Calculated properties

Task: estimate the r²SCAN+SOC result for intermetallic TiIr$_{2}$Ga(100) surface (space group I4/mmm, no. 139) (8.1-Å-thick slab).
Answer: E$_{surf}$ 2.60 J/m2

Q: What does PBEsol give for zirconium chromium germanide (ZrCr$_{6}$Ge$_{6}$) (space group P6/mmm, no. 191) (remark: without LO-TO splitting)?
A: The highest phonon wavenumber at q = 0 (without LO–TO splitting) is 345 cm-1.

Task: estimate the PET-OMAD-S (machine-learned potential) result for tantalum niobium tin telluride (TaNbSnTe$_{6}$) (space group Cm, no. 8) (remark: doubtful: it includes the strain energy of another functional's geometry).
Answer: ΔH$_{f}$ -0.30 eV/atom

Q: What does HSE06 give for the (10-10) surface of β-Nb2C (space group P-31m) (6.2 Å film)?
A: The computed bandgap energy is 0.00 eV.
Measurements on bulk NbC0.5 (alloy, orthorhombic) find a band gap of 0 eV (a metal, no gap).

Q: What does PBEsol give for the (10-10) surface of Mg2Ga (space group P-62m) (6.7 Å film)?
A: The E$_{surf}$ is 0.82 J/m2.

Q: What does PBEsol give for vanadium gallium silicide (V$_{5}$Ga$_{2}$Si) (space group I4/mcm, no. 140)?
A: The ΔH$_{f}$ is -0.31 eV/atom.

Q: What does PBEsol give for intermetallic CaRu$_{4}$Sn$_{6}$(001) surface (space group I$\bar{4}$2m, no. 121) (4.9-Å-thick slab) (remark: doubtful)?
A: The density of states N(E) averaged over approximately E$_{F}$ ± 0.2 eV is 1.312 states/eV per atom.

Task: estimate the r2SCAN result for an As-for-Ge substitution in nickel tin germanide (Ni$_{5}$SnGe) (space group P4/mmm, no. 123) (1/4 substitution).
Answer: energy of substitution -0.37 eV

Task: estimate the r²SCAN+D3(BJ) result for a neutral Ca-on-Ru antisite in CaRu2C2 (space group I4/mmm) (25-atom cell, from the pure elements).
Answer: E$_{form}$ 1.08 eV

Task: estimate the MACE-MPA-0 (machine-learned potential) result for intermetallic Y$_{3}$AgCu$_{2}$ (space group P4/mmm, no. 123) (remark: without LO-TO splitting).
Answer: highest phonon wavenumber at q = 0 (without LO–TO splitting) 134 cm-1

Q: What does LDA give for the (100) surface plane of niobium arsenide (NbAs$_{2}$) (space group C2/m, no. 12) (16.3-Å-thick slab) (remark: doubtful)?
A: The work function Φ is 5.04 eV.

Q: What does PBEsol give for a neutral In vacancy (site 1 of 5) in intermetallic CaLa$_{3}$In$_{12}$ (space group P4/mmm, no. 123) (32-atom supercell)?
A: The density of states N(E) averaged over approximately E$_{F}$ ± 0.4 eV is 0.504 states/eV per atom.